compound  case  functional  remark  smallest eigenvalue of the on-site force-constant matrix of H [eV/Å²]  on-site force constant of H along the intermediate principal axis [eV/Å²]  on-site force constant of H along the stiffest direction [eV/Å²]
zinc-blende gallium monoarsenide  substitutional H impurity at the As site, neutral, H relaxed off-center, resembling a vacancy-interstitial pair  r²SCAN  rough, as an atom is too loosely held to be harmonic  0.9  1.1  11.7